CeAl2 (Fd-3m) / r2SCAN / E_form -0.52 eV/atom [experiment: formation enthalpy -42 kcal/mol, or -0.607 eV/atom (298 K)]